First-principles data

r2SCAN predicts that Mg2Se3O8 [C2/c] has a frequency of the most intense IR-active phonon of 28 cm^-1, a maximum IR mode intensity of 1056 km/mol, a sum of IR intensities of 7970 km/mol and a maximum polar-mode LO frequency ω$_{LO}$ of 878 cm^-1.
r²SCAN+U and HSE06 predicts that Ca2TiTaO6 [C2/m] has a frequency of the most intense IR-active phonon of 190 cm^-1, a maximum IR mode intensity of 2768 km/mol, a sum of IR intensities of 12505 km/mol and a maximum polar-mode LO frequency ω$_{LO}$ of 782 cm^-1.